formula, system, functional, remark, NQCC C_Q for ¹⁷O [MHz]
amorphous InGaZnO4 (cooled at 270 K/ps), "O atom (bonded to 3 In and 1 Zn; 2.57 Å from the defect) at an O vacancy (charge +2; the missing O was bonded to 1 In, 1 Ga and 2 Zn; nearest metals Zn at 1.6 Å, In at 2.3 Å, Zn at 2.3 Å, Ga at 2.7 Å and In at 3.4 Å)", LAK on r²SCAN geometries, such values missed their lab check; a learned potential made the glass, 2.38